Calculated properties

solid Zr(C8H13O3)4 (C8H13O3 has SMILES CC([O-])=CC(=O)OC(C)(C)C), molecular crystal, space group I41/a, 2 formula units per primitive cell by r²SCAN+rVV10//rev-vdW-DF2 (remark: the same calculation in rev-vdW-DF2 missed its lab check on differences between like compounds; melting and decomposition are ignored; a very soft mode may overstate the entropy and pressure) -> log10(p_vap/Pa) at 25 °C -13.6, log10(p_vap/Pa) at 200 °C -0.5, log10(p_vap/Pa) at 250 °C 1.6, log10(p_vap/Pa) at 300 °C 3.4, sublimation point at 1 Torr 536 K